DFT results

Q: What does r2SCAN+rVV10 give for 1L-MoSi$_{2}$N$_{4}$ on a Fe(110) electrode?
A: The unrelaxed work of separation is 0.447 J/m², the spacing is 3.156 Å, the work function of the contact is 4.808 eV and the change of vacuum level on adding the sheet is -0.984 eV.

Task: estimate the r2SCAN+rVV10 with HSE06 band edges result for the Ta$_{3}$AlC$_{2}$(0001) [P6$_{3}$/mmc]/AlF$_{3}$(0001) [R$\bar{3}$c] interface (remark: this method failed a lab check: a barrier's change between two metals on one substrate).
Answer: electron barrier 2.47 eV and hole barrier 8.27 eV

Q: What does r2SCAN+rVV10 give for CuAu(101) on HfO$_{2}$(101) (tetragonal zirconia type) (remark: this method failed a lab check: a work of adhesion's change between two substrates)?
A: The work of separation is 0.83 J/m², the work of adhesion (at most twice the metal's surface energy) is 0.83 J/m² and the contact angle is 114 degrees.

Q: What does dielectric-dependent PBE0 give for the amorphous Hf$_{0.3}$Ti$_{0.7}$O$_{2}$/InSb heterojunction (remark: a learned potential made the glass; this method failed its lab check)?
A: The calculated insulator gap is 4.917 eV.

Q: What does r²SCAN give for AlGaN$_{2}$(10$\bar{1}$0) contacted by AuIn$_{2}$?
A: The interface energy is 1.70 J/m².

Task: estimate the dielectric-dependent PBE0 result for the amorphous Hf$_{0.7}$Si$_{0.3}$O$_{1.71}$N$_{0.19}$/4H-SiC heterojunction (remark: a learned potential made the glass).
Answer: calculated insulator gap 6.130 eV

Q: What does r2SCAN+rVV10 give for GeTe(11$\bar{2}$0) [R3m] with a PaN(110) [Fm$\bar{3}$m] overlayer (remark: this method failed a lab check: work of separation)?
A: The work of separation is 1.91 J/m².

Task: estimate the r²SCAN result for amorphous HfO$_{2}$ with a crystalline Mo$_{3}$TaN$_{4}$ metal gate, with 4.5 O/nm² at the interface (remark: a learned potential made the glass).
Answer: work function of the parted electrode 5.986 eV